NaHgIn4 in No. 65 was studied in r2SCAN, where its V/N equals 25 Å3/atom.